- Sr2PtZn3 (No. 69): r2SCAN meta-GGA interband ε2 (3 eV) 6.2, interband ε2 (5 eV) 3.5